DFT results

Cu14Ni2Te15 (space group No. 6), (001)-oriented surface, slab: large by learned potential, on a structure that it relaxed and DFT didn't => MLIP adsorption energy of H (MLIP-relaxed structure, no DFT relaxation) -0.28 eV, MLIP adsorption energy of S (MLIP-relaxed structure, no DFT relaxation) -1.63 eV, hydrogen adsorption energy minus sulfur adsorption energy from a machine-learning force field (MLFF), on an MLFF-optimised structure not optimised by DFT 1.36 eV
RhPd4HgCd4 (space group R3m), (11-20) surface by learned potential, on a structure that it relaxed and DFT didn't => MLIP adsorption energy of H (MLIP-relaxed structure, no DFT relaxation) -0.41 eV